| Formula | Space group | Case | Method | Result |
|---|---|---|---|---|
| Li1 O3 Ta1 | Pnma, No. 62 | at 3 GPa | HSE06 | longest distance from O to its first shell of neighbours 2.063 Å; change in volume -5.008 % |
| O4 Ru1 | C2/c, No. 15 | at 6 GPa | r2SCAN+D3(BJ) | longest distance from O to its first shell of neighbours 1.685 Å; change in volume -17.02 % |
| H-type La<sub>2</sub>Si<sub>2</sub>O<sub>7</sub> | P-1, No. 2 | -0.8% uniaxial strain along [010] | r2SCAN | longest distance from O to its first shell of neighbours 1.668 Å; mean transverse strain 0.117 % |
| C24H12Cl4N4O2S8 | P-1 | at 1 GPa | r2SCAN+D3(BJ) | longest distance from O to its first shell of neighbours 1.254 Å; change in volume -5.464 % |
| RuOCl2 | Immm | at 2 GPa | r2SCAN+D3(BJ) | longest distance from O to its first shell of neighbours 1.817 Å; change in volume -5.466 % |
| Bi2 O6 W1 | Aea2, No. 41 | +2% biaxial strain in the (100) plane | HSE06 | longest distance from O to its first shell of neighbours 2.846 Å; strain normal to the (100) plane -0.791 % |
| C<sub>6</sub>H<sub>4</sub>N<sub>2</sub>O<sub>4</sub> | P2<sub>1</sub>/c, No. 14 | at 1.5 GPa | HSE06+D3 | longest distance from O to its first shell of neighbours 1.223 Å; change in volume -7.592 % |
| Cu1 O6 V2 | P-1, No. 2 | -2% uniaxial strain along [001] | HSE06 | longest distance from O to its first shell of neighbours 1.958 Å |
| La2TaNbO8 | C2 | -1.5% biaxial strain in the (100) plane | PBEsol | longest distance from O to its first shell of neighbours 1.939 Å; strain normal to the (100) plane 1.302 % |
| wolframite-type GaTaO<sub>4</sub> | - | +1% biaxial strain in the (010) plane | HSE06 | longest distance from O to its first shell of neighbours 2.116 Å; strain normal to the (010) plane -0.898 % |
| Ca1 Cu3 O4 | Cmmm, No. 65 | -0.5% uniaxial strain along [010] | r2SCAN | longest distance from O to its first shell of neighbours 1.931 Å; mean transverse strain 0.132 % |
| Ba2MnP2O8 | C2/m | -1.6% biaxial strain in the (001) plane | HSE06 | longest distance from O to its first shell of neighbours 1.548 Å; strain normal to the (001) plane 1.210 % |
| Ca7 In3 O2 | Cmmm, No. 65 | at 0.5 GPa | r2SCAN | longest distance from O to its first shell of neighbours 2.462 Å; change in volume -0.968 % |
| Ca1 O6 Pb1 Sn2 | Pmm2, No. 25 | at 12 GPa | r2SCAN | longest distance from O to its first shell of neighbours 2.045 Å; change in volume -6.638 % |
| C<sub>6</sub>H<sub>12</sub>N<sub>2</sub>O<sub>8</sub> | P-1, No. 2 | at 6 GPa | HSE06+D3 | longest distance from O to its first shell of neighbours 1.253 Å; change in volume -19.90 % |
| C<sub>11</sub>H<sub>13</sub>ClN<sub>2</sub>O | P-1, No. 2 | +1% uniaxial strain along [100] | HSE06+D3 | longest distance from O to its first shell of neighbours 1.004 Å |
| double perovskite Ca<sub>3</sub>WO<sub>6</sub> | - | at 1.5 GPa | HSE06 | longest distance from O to its first shell of neighbours 1.928 Å; change in volume -1.124 % |
| O4 Pb2 Si1 | Pnma, No. 62 | at 5 GPa | r2SCAN | longest distance from O to its first shell of neighbours 1.644 Å; change in volume -8.170 % |
| CuNbO3 | P21/c | -1% biaxial strain in the (001) plane | r2SCAN | longest distance from O to its first shell of neighbours 2.235 Å; strain normal to the (001) plane 1.298 % |
| Ca1 Ge2 O7 Ti1 | C2, No. 5 | -1% biaxial strain in the (001) plane | HSE06 | longest distance from O to its first shell of neighbours 1.916 Å; strain normal to the (001) plane 0.974 % |
| C6H10N2O4 | Ibam | at 2 GPa | HSE06+D3 | longest distance from O to its first shell of neighbours 1.264 Å; change in volume -6.131 % |
| O2 Zr1 | Pca2<sub>1</sub>, No. 29 | +1.5% biaxial strain in the (010) plane | HSE06 | longest distance from O to its first shell of neighbours 2.338 Å; strain normal to the (010) plane -0.953 % |
| Ir1 La4 O7 | C2/m, No. 12 | at 6 GPa | r2SCAN | longest distance from O to its first shell of neighbours 2.492 Å; change in volume -4.419 % |
| In1 O1 Ti3 | Cmcm, No. 63 | at 6 GPa | r2SCAN | longest distance from O to its first shell of neighbours 2.187 Å; change in volume -3.862 % |